At the GGA-PBEsol level, Ga4PAsSb2 (Amm2) shows a formation energy from the elements of -0.18 eV atom⁻¹.

According to OFR2, Pd5SnTe2 (palladium tin telluride) (I4/mmm) (remark: doubtful: it includes the strain energy of another functional's geometry) has a formation energy from the elements of -0.44 eV atom⁻¹.

At the LDA level, MoTa2S5Se (Cm) (remark: doubtful: it includes the strain energy of another functional's geometry) shows a formation energy from the elements of -1.19 eV atom⁻¹.

According to BEEF-vdW, HfPd2Cu intermetallic (I4/mmm) has a formation energy from the elements of -0.61 eV atom⁻¹.

At the GGA-PBEsol level, Zr6FeHg5 intermetallic (Immm) shows a formation energy from the elements of -0.24 eV atom⁻¹.

According to AM05, Pb3FeNb2O9 (lead iron niobium oxide) (P-3m1) (remark: doubtful: it includes the strain energy of another functional's geometry) has a formation energy from the elements of -1.89 eV atom⁻¹.

At the rev-vdW-DF2 level, Zr2GeBiTe2 (P-4m2) shows a formation energy from the elements of -0.66 eV atom⁻¹.

At the HSE06 level, PtSc2SnO6 (platinum scandium tin oxide) (R3) shows a formation energy from the elements of -2.09 eV atom⁻¹.

At the r²SCAN+D3(BJ) level, C16H12N8Se2 (P-1) shows a formation energy from the elements of 0.09 eV atom⁻¹.

According to r²SCAN, BAl4P4As (R3m) has a formation energy from the elements of -0.48 eV atom⁻¹.

At the LAK level, Cr6PdGa intermetallic (Pm-3) (remark: doubtful: it includes the strain energy of another functional's geometry) shows a formation energy from the elements of 0.62 eV atom⁻¹.

At the LDA level, Ti3Pt12Cu intermetallic (P4/mmm) (remark: doubtful: it includes the strain energy of another functional's geometry) shows a formation energy from the elements of -0.72 eV atom⁻¹.

At the PET-OMat-S (machine-learned potential) level, Ag4AuIn3 intermetallic (P2/m) shows a formation energy from the elements of -0.05 eV atom⁻¹.

According to r²SCAN, PdPtNiTe6 (P312) (remark: doubtful: it includes the strain energy of another functional's geometry) has a formation energy from the elements of -0.33 eV atom⁻¹.

At the r²SCAN level, LaY5Bi6 intermetallic (C2/m) shows a formation energy from the elements of -1.17 eV atom⁻¹.

At the SOGGA11 level, CrVHfN3 (P3m1) shows a formation energy from the elements of -1.10 eV atom⁻¹.

At the r²SCAN level, Nb3Si5C8 (P3m1) shows a formation energy from the elements of -0.05 eV atom⁻¹.

At the HSE06 level, InZnSbSe (R3m) (remark: doubtful: it includes the strain energy of another functional's geometry) shows a formation energy from the elements of -0.42 eV atom⁻¹.

According to HSE06, Nb3SnS6 (niobium tin sulfide) (P6_322) (remark: doubtful: it includes the strain energy of another functional's geometry) has a formation energy from the elements of -1.16 eV atom⁻¹.

At the r²SCAN+rVV10 level, TiTa4SSe9 (R3m) shows a formation energy from the elements of -1.01 eV atom⁻¹.

According to r²SCAN, Zn5HgTe6 (P1) has a formation energy from the elements of -0.35 eV atom⁻¹.

At the revTPSS level, ordered AlTe0.5S0.5 (P4/mmm) (remark: doubtful: it includes the strain energy of another functional's geometry) shows a formation energy from the elements of -0.25 eV atom⁻¹.

According to rev-vdW-DF2, CaCu4Sb2 (P42/mnm) (remark: doubtful: it includes the strain energy of another functional's geometry) has a formation energy from the elements of -0.23 eV atom⁻¹.

According to PET-OMat-S (machine-learned potential), MgLaNi2As2 (P-3m1) has a formation energy from the elements of -0.79 eV atom⁻¹.